First-principles data

compound; space group; case; theory; remark; volume per atom [Å³/atom]
WAg5; R32, #155; -; r2SCAN; -; 16.9
Nb4Rh4Sn3Sb; P-43m; -0.5% biaxial strain in the (111) plane; HSE03; -; 19.2
ordered AgInSe0.5S1.5; C2, #5; -; PBEsol; -; 24.6
Sc2IrCu; Fm-3m, #225; -; MACE-MPA-0 (machine-learned potential); -; 17.0
CsScTe2; C2/c, #15; -; PBEsol; -; 43.2
GaBNP; P3m1; -; r2SCAN+D3(BJ); -; 11.8
Hf5Zn; P-62m; -; PBEsol; -; 20.3
PtSO4; I-4, #82; -; PET-MAD-S 1.6 (machine-learned potential); -; 12.1
MnCo2Sn3; Cmmm, #65; -; HSEsol; doubtful: it relaxed to a cell whose proportions differ from the given one's by over 8%; 18.7
Ba2YAsO6; Fm-3m, #225; -; PET-OMat-S (machine-learned potential); -; 14.2
Mo6AlSi; Pm-3; -; PET-MAD-S 1.6 (machine-learned potential); -; 14.9
Ba2HgBiSb; P21/m, #11; -; PBEsol; -; 37.3